{"compound": "hexagonal VSi2", "system": "uniaxial strain ∥ [0001]: +1%", "method": "LDA", "near-Fermi-level density of states (DOS, window half-width ≈ 0.2 eV) [states/eV per atom]": 0.603}
{"compound": "Al2PtEu", "space_group": "R-3m", "method": "r²SCAN", "magnetic moment per atom [μB per atom]": 1.90}